Computed values

compound, space group, system, functional, remark, result, expt.
Se2 Ti1, -, nanosheet, DFT-PBE, -, density of states within about 0.2 eV of the Fermi level 0.273 states/eV per atom, -
rocksalt NbC, -, on the lattice of NbN, DFT-PBE, -, density of states within about 0.2 eV of the Fermi level 0.354 states/eV per atom; mean Fermi velocity 8.317 10⁵ m/s; shear modulus (Hill average) 224.6 GPa; Young's modulus (Hill average) 557.6 GPa; elastic constant C11 793.7 GPa; elastic constant C12 142.1 GPa, "unstrained NbC (Fm-3m): shear modulus = 182 GPa, Young's modulus = 580 GPa; unstrained NbC (rock salt, Fm-3m): C11 = 620 GPa (single crystal), C12 = 200 GPa (single crystal)"
rocksalt TmAs, -, -, DFT-r2SCAN, doubtful, density of states within about 0.2 eV of the Fermi level 2.537 states/eV per atom, -
trigonal S1 Te5 Zr3, P3m1, -2% biaxial strain in the (0001) plane, DFT (LDA), -, density of states within about 0.2 eV of the Fermi level 0.343 states/eV per atom, -
rhombohedral C1 P1 Ti1 W1, R3m, -, DFT-PBE, -, density of states within about 0.2 eV of the Fermi level 0.519 states/eV per atom; mean Fermi velocity 3.938 10⁵ m/s, -
hexagonal Li1 Pt2 Sn1, P63/mmc, "+1.5% biaxial strain in the (0001) plane, other dimensions held", DFT-PBE, doubtful, density of states within about 0.2 eV of the Fermi level 0.407 states/eV per atom, -
tetragonal O2 Ru1 S2 Sr2, I4/mmm, "+1.5% biaxial strain in the (110) plane, other dimensions held", DFT-PBEsol, -, "density of states within about 0.2 eV of the Fermi level 0.521 states/eV per atom; spin polarisation near the Fermi level -38.25 %; largest spin moment on one atom 1.217 μB; energy relative to the unstrained cell 4.373 meV/atom; mean in-plane stress, positive in tension 2.833 GPa", -
orthorhombic Ga4 Mo1, Immm, at 4 GPa, DFT-PBEsol, doubtful, density of states within about 0.2 eV of the Fermi level 0.215 states/eV per atom, -
YInGa2N4, Pmmm, -, revTPSS, doubtful, density of states within about 0.2 eV of the Fermi level 0.104 states/eV per atom, -
orthorhombic Cu1 O1 Sr1 Te1, Cmcm, -, DFT-PBE, doubtful: it relaxed to a cell whose proportions differ from the given one's by over 8%, density of states within about 0.2 eV of the Fermi level 0.557 states/eV per atom, -
trigonal S2 Se2 Sn1 V1, P3m1, -, r2SCAN+rVV10, -, density of states within about 0.2 eV of the Fermi level 0.363 states/eV per atom; spin polarisation near the Fermi level 74.97 %; largest spin moment on one atom 1.390 μB, -
SiC, P-6m2, -, DFT-PBE, -, density of states within about 0.2 eV of the Fermi level 0.291 states/eV per atom; mean Fermi velocity 10.65 10⁵ m/s, -
tetragonal Te8 V1 Zr1, P422, -1% uniaxial strain along [110], DFT-PBEsol, -, "density of states within about 0.2 eV of the Fermi level 0.373 states/eV per atom; spin polarisation near the Fermi level 15.91 %; largest spin moment on one atom 0.636 μB; energy relative to the unstrained cell 0.633 meV/atom; uniaxial stress, positive in tension -0.796 GPa", -
orthorhombic C1 N2 Nb2 Zr1, Immm, on the lattice of TaNb2CN2, DFT-PBEsol, -, density of states within about 0.2 eV of the Fermi level 0.394 states/eV per atom, -
1T-PtSe2, P-3m1, -2% biaxial strain in the (0001) plane, DFT (LDA), -, density of states within about 0.2 eV of the Fermi level 0.256 states/eV per atom; mean Fermi velocity 4.613 10⁵ m/s, -
orthorhombic Cu1 O4 Zn3, Amm2, -, DFT-PBE, -, density of states within about 0.2 eV of the Fermi level 0.388 states/eV per atom; spin polarisation near the Fermi level -65.66 %; largest spin moment on one atom 0.553 μB, -
orthorhombic Ag1 Ir1, Cmmm, on the lattice of IrCu, WC, -, density of states within about 0.2 eV of the Fermi level 0.948 states/eV per atom; mean Fermi velocity 4.588 10⁵ m/s, -
orthorhombic Mo1 Ti1, Cmmm, -, DFT-r2SCAN, -, density of states within about 0.2 eV of the Fermi level 1.091 states/eV per atom; mean Fermi velocity 4.780 10⁵ m/s, -
A15 Mo3Ga, -, +2% biaxial strain in the (001) plane, PW91, -, density of states within about 0.2 eV of the Fermi level 0.493 states/eV per atom, -
cubic Ag1 Al1 Cu1 Rh1, F-43m, -, DFT (LDA), -, density of states within about 0.2 eV of the Fermi level 0.444 states/eV per atom; mean Fermi velocity 6.867 10⁵ m/s, -
MoVS4, -, "sheet, +1.6% uniaxial strain in its plane, at right angles to a shortest lattice vector", DFT-PBEsol, -, "density of states within about 0.2 eV of the Fermi level 0.522 states/eV per atom; energy relative to the unstrained cell 2.334 meV/atom; uniaxial stress, positive in tension 1.686 N/m", -
TiIrO4, Cmmm, -, RPBE, -, density of states within about 0.2 eV of the Fermi level 0.395 states/eV per atom, -
trigonal As1 In3 P2, P-3m1, -, DFT-PBEsol, -, density of states within about 0.2 eV of the Fermi level 0.471 states/eV per atom, -
cubic B6 Y1, Pm-3m, -, DFT (LDA), -, density of states within about 0.2 eV of the Fermi level 0.116 states/eV per atom, -